DFT results

1. reaction HCOOH* → CHOH* + O* on Rh(211) precovered with 1.7 hfac per nm², 1.78 nm² cell, hfac: hexafluoroacetylacetonate: RPBE//rev-vdW-DF2 (remark: the search may have missed a lower arrangement of the layer) forward barrier E_a,fwd, referenced to the adsorbed reactant 1.31 eV, E_TS − E(separately adsorbed products) 1.17 eV
2. the reaction NH* → H* + N* on Ni/Si-terminated NiSi(111): rev-vdW-DF2 (remark: this method missed its lab check) forward barrier E_a,fwd, referenced to the adsorbed reactant 1.48 eV
3. CH3C(C)C(CH3)O* → CH3C(C)C(CH2)O* + H* on Ru(0001): r²SCAN+rVV10//rev-vdW-DF2 (remark: the same calculation in rev-vdW-DF2 missed its lab check) forward barrier E_a,fwd, referenced to the adsorbed reactant 0.52 eV
4. CH3C* → CH2C* + H* on Mo(110): r²SCAN+rVV10//rev-vdW-DF2 (remark: the same calculation in rev-vdW-DF2 missed its lab check) forward barrier E_a,fwd, referenced to the adsorbed reactant 0.55 eV
5. the reaction HCO* → CH* + O* on Co/Si-terminated CoSi(100) precovered with 13.7 Si per nm², 1.17 nm² cell: RPBE//rev-vdW-DF2 (remark: the surface itself rearranges; the barrier may be far too high, as the path may not begin at the reactant's lowest pose) forward barrier E_a,fwd, referenced to the adsorbed reactant 1.49 eV
6. dissociation of adsorbed CH2N into CH2* and N* on Si-terminated C54 TiSi2(111): rev-vdW-DF2 (remark: this method missed its lab check) forward barrier E_a,fwd, referenced to the adsorbed reactant 0.84 eV
7. formation of CH* and adsorbed atomic carbon from CHC* on silicon-terminated IrSi(011) in the b < a < c cell setting: optB88-vdW//rev-vdW-DF2 (remark: the same calculation in rev-vdW-DF2 missed its lab check; the barrier may be too low, as DFT didn't follow the whole path) forward barrier E_a,fwd, referenced to the adsorbed reactant 2.40 eV
8. HCHO* → HCO* + H* on Co(0001): r²SCAN+rVV10//rev-vdW-DF2 (remark: the same calculation in rev-vdW-DF2 missed its lab check) forward barrier E_a,fwd, referenced to the adsorbed reactant 0.27 eV, E_TS relative to the gas-phase reactant -1.08 eV
9. decomposition of adsorbed IrO(CH2CHCH2) to adsorbed IrO and adsorbed CH2CHCH2 on the Ir(111) surface: RPBE//rev-vdW-DF2 forward barrier E_a,fwd, referenced to the adsorbed reactant 0.45 eV
10. Al(CH3CH(CH2)CH3)F2(ad) dissociation to AlF2(ad) + CH3CH(CH2)CH3(ad) over Al3Ta(110) (Al termination): optB88-vdW//rev-vdW-DF2 (remark: the same calculation in rev-vdW-DF2 missed its lab check; an earlier saddle may be higher) forward barrier E_a,fwd, referenced to the adsorbed reactant 1.01 eV, E_TS relative to the gas-phase reactant -1.30 eV
11. dissociation of adsorbed SiClI2 into adsorbed SiClI and I on Mo/Si-terminated tetragonal MoSi2(110): rev-vdW-DF2 (remark: this method missed its lab check; further bonds break past the saddle; the top lies below the separated reactants or products) forward barrier E_a,fwd, referenced to the adsorbed reactant 0.12 eV
12. Ni(C2H5)Cl(ads) → NiCl(ads) + C2H5(ads) on mixed-terminated (Al/Ni) NiAl(110): RPBE//rev-vdW-DF2 forward barrier E_a,fwd, referenced to the adsorbed reactant 0.71 eV
13. H atom transfer from adsorbed COOH to the Si-terminated (112) surface of tetragonal WSi2, leaving CO2*: r²SCAN+rVV10//rev-vdW-DF2 (remark: the same calculation in rev-vdW-DF2 missed its lab check) forward barrier E_a,fwd, referenced to the adsorbed reactant 0.20 eV
14. elementary step CH3CHCH2* + * → CH3CHCH* + H* on Mo3Si(110) with Si termination: RPBE//rev-vdW-DF2 forward barrier E_a,fwd, referenced to the adsorbed reactant 0.72 eV, E_TS relative to the gas-phase reactant 0.80 eV
15. fragmentation of surface-bound Mo(NH)Cl4 into surface-bound MoCl4 and NH on the (001) face of beta-Mo2N terminated by molybdenum and nitrogen: rev-vdW-DF2 (remark: this method missed its lab check) forward barrier E_a,fwd, referenced to the adsorbed reactant 1.10 eV
16. Ta(NH2)I2(ads) → Ta(NH2)I(ads) + I(ads) on ε-TaN(10-11) (N termination): rev-vdW-DF2 (remark: this method missed its lab check) forward barrier E_a,fwd, referenced to the adsorbed reactant 0.11 eV